First-principles data

DFT-PBEsol gives Ba3As2P in P-62m a lowest ω<sub>opt</sub>(Γ) (< 0 if imaginary) of 66.51 cm^-1, an average lattice thermal conductivity at 300 K of 1.976 W m-1 K-1, an in-plane (⊥ c) lattice thermal conductivity at 300 K of 2.006 W m-1 K-1, a c-axis lattice thermal conductivity at 300 K of 1.915 W m-1 K-1 and an isotropic average of the lattice thermal conductivity tensor at 300 K in the absence of isotopic disorder of 1.980 W m-1 K-1.
DFT-PBEsol predicts that In2BBi3 in Cm has a lowest ω<sub>opt</sub>(Γ) (< 0 if imaginary) of -27.54 cm^-1.
DFT-r2SCAN predicts that Ga<sub>2</sub>O<sub>3</sub> in No. 60 (-1% biaxial strain in the (100) plane) has a lowest ω<sub>opt</sub>(Γ) (< 0 if imaginary) of 142.4 cm^-1, an average ε<sub>∞</sub> of 4.178 and a zero-frequency electronic refractive index (directional average) of 2.044. As measured, unstrained Ga2O3 (β, C2/m) has an electronic permittivity of 3.57 and a refractive index of 1.9 (approximate, near infrared).
r²SCAN+D3(BJ)-ATM predicts that KNbO<sub>3</sub> in No. 38 has a lowest ω<sub>opt</sub>(Γ) (< 0 if imaginary) of -48.79 cm^-1, an average ε<sub>∞</sub> of 4.956 and a zero-frequency electronic refractive index (directional average) of 2.226. As measured, KNbO3 (Amm2) has an electronic permittivity of 4.69 and a refractive index of 2.23.
rVV10 predicts that NbTiMoS<sub>6</sub> in No. 156 has a lowest ω<sub>opt</sub>(Γ) (< 0 if imaginary) of 23.35 cm^-1.
DFT-HSE06 predicts that rhombohedral RbLi₂YCl₆ in R3̄, #148 (+3.6% shear strain between [0001] and [1-100]) has a lowest ω<sub>opt</sub>(Γ) (< 0 if imaginary) of 40.22 cm^-1.
PET-MAD-S 1.6 (machine-learned potential) gives SrCaAu<sub>2</sub>Zn in No. 44 (+2% uniaxial strain along [001], other dimensions held) a lowest ω<sub>opt</sub>(Γ) (< 0 if imaginary) of 52.44 cm^-1.
PET-OMat-S+D3(BJ) (machine-learned potential) gives H2ScBr5 in P1 a lowest ω<sub>opt</sub>(Γ) (< 0 if imaginary) of 46.73 cm^-1.
DFT-r2SCAN predicts that Cu<sub>2</sub>CdGeSe<sub>2</sub>S<sub>2</sub> in No. 1 has a lowest ω<sub>opt</sub>(Γ) (< 0 if imaginary) of 59.26 cm^-1.
PET-OMat-S (machine-learned potential) gives Al4BAs3P2 in R3m a lowest ω<sub>opt</sub>(Γ) (< 0 if imaginary) of 59.79 cm^-1.
DFT-PBEsol predicts that Sr<sub>3</sub>AsClBr<sub>2</sub> in No. 123 has a lowest ω<sub>opt</sub>(Γ) (< 0 if imaginary) of 26.77 cm^-1, an average ε<sub>∞</sub> of 4.807 and a zero-frequency electronic refractive index (directional average) of 2.192.
SevenNet-0 (machine-learned potential) predicts that La2NiAg in P4/mmm has a lowest ω<sub>opt</sub>(Γ) (< 0 if imaginary) of 14.39 cm^-1.
PET-OMat-S (machine-learned potential) gives Hf2VC in P63/mmc a lowest ω<sub>opt</sub>(Γ) (< 0 if imaginary) of 35.69 cm^-1.
vdW-DF gives purple plague (AuAl2) in Fm-3m a lowest ω<sub>opt</sub>(Γ) (< 0 if imaginary) of 214.4 cm^-1.
DFT-PBEsol gives ScZrCu<sub>4</sub>Ga<sub>2</sub> in No. 187 a lowest ω<sub>opt</sub>(Γ) (< 0 if imaginary) of 88.69 cm^-1, a phonon-limited in-plane resistivity ρ<sub>ab</sub> at 300 K of 19.06 μΩ·cm, a phonon-limited electrical resistivity ρ<sub>c</sub> at 300 K of 43.81 μΩ·cm, an electron-phonon coupling constant λ of 0.313 and an electron mean free path (EMFP) at 300 K of 7.305 nm.
DFT-PBEsol predicts that Zr2PdSb3 in P-4m2 (+1.5% biaxial strain in the (001) plane) has a lowest ω<sub>opt</sub>(Γ) (< 0 if imaginary) of 59.64 cm^-1.